First-principles data

Formula  Symmetry  Method  Result
Be2Zn2STe3  R3m, rhombohedral  r²SCAN+D4  electron band mass 0.21 m_e
AgHgS  Ima2  r²SCAN+D3(BJ)  mass per unit volume 7.532 g/cm³; ⟨dNN⟩ 2.493 Å; length of lattice vector a 7.653 Å; average nearest-neighbor distance at the 2-coordinate Hg site 2.667 Å